Computed values

compound & symmetry & system & functional & remark & resistivity at 300 K [μΩ cm] & lab value \\
\hline
Ti2HfC & P6_3/mmc & - & PBEsol & - & 41 & - \\
HfNi6Al & P4/mmm & on the lattice of HfNi6Sn & PBEsol & - & 24 & - \\
BaNiGa2 & R-3m & - & r2SCAN & - & 40 & - \\
In & I4/mmm & +1.6% uniaxial strain along [110], other dimensions held & r2SCAN & - & 12 & unstrained In (I4/mmm): resistivity 8.75 μΩ cm (298 K, high purity) \\
rutile RuO2 & - & +1.5% uniaxial strain along [100] & PBEsol & - & 40 & unstrained RuO2 (rutile, P42/mnm): resistivity 35.2 μΩ cm (300 K) \\
ZrMoRu & I4mm & - & r2SCAN & - & 31 & - \\
HfV5 & P-3m1 & - & PBEsol & doubtful & 124 & - \\
TiCu2Al & Fm-3m & - & PBEsol & - & 16 & - \\
Zr4RuPd & P4/mmm & - & PBEsol & - & 29 & - \\
TiRhIr2Al8 & P4/mmm & - & r2SCAN & - & 68 & - \\
face-centered cubic Au & - & - & PBEsol & - & 2 & resistivity 2.3 μΩ cm (bonding wire) \\
IrCu3 & Pmm2 & - & r2SCAN & - & 12 & - \\
Zr5C2N3 & P-6m2 & - & PBEsol & - & 64 & - \\
SrAg2Al3 & P6/mmm & - & PBEsol & - & 11 & - \\
CoGe2 & Pnnm & - & PBEsol & - & 33 & CoGe2 (phase not stated): resistivity 35 μΩ cm \\
ordered GaTe0.5Se0.5 & R-3m & +3% shear strain between [11-20] and [1-100] & PBEsol & - & 20 & - \\
RhCu2Al & P4/mmm & - & r2SCAN & - & 10 & - \\
PdNi4AlP & P4/mmm & - & r2SCAN & - & 12 & - \\
RhZnCu4 & F-43m & on the lattice of RhAuCu4 & r2SCAN & - & 20 & - \\
α-Ta2C & P-3m1 & - & r2SCAN & - & 14 & resistivity 49 μΩ cm (293 K) \\
Ca5Mg & P4/mmm & - & PBEsol & - & 16 & - \\
NbVRuC & P-3m1 & - & r2SCAN & - & 60 & - \\
Mg3Ca & Pm-3m & - & PBEsol & - & 8 & - \\
SrCa2Zn & P4/mmm & - & PBEsol & - & 22 & - \\